rev-vdW-DF2 run on *RuHCl3 → *RuCl3 + *H over Ru(0001) (remark: this method missed its lab check) finished: activation energy (Ea) relative to the adsorbed reactant state = 0.46 eV
r²SCAN+rVV10//rev-vdW-DF2 run on CH3OH* → CH3* + OH* on Co(0001) (remark: the same calculation in rev-vdW-DF2 missed its lab check; the path may rise further; a lower path, on which other bonds change too, may exist; only an estimate, as no saddle converged) finished: activation energy (Ea) relative to the adsorbed reactant state = 0.82 eV, saddle-point energy with respect to the gaseous reactant = 0.12 eV
rev-vdW-DF2 run on *CH2C(O)CHC(CH2)O → *CH2C(O)CHC(CH)O + *H over Rh(111) (remark: this method missed its lab check) finished: activation energy (Ea) relative to the adsorbed reactant state = 1.13 eV
rev-vdW-DF2 run on reaction Ru(dmbd)(CO)3* → Ru(CO)3* + dmbd* on Al-terminated RuAl(100), dmbd: 2,3-dimethylbutadiene (remark: this method missed its lab check; DFT didn't follow the whole path) finished: activation energy (Ea) relative to the adsorbed reactant state = 0.41 eV, saddle-point energy with respect to the gaseous reactant = -0.87 eV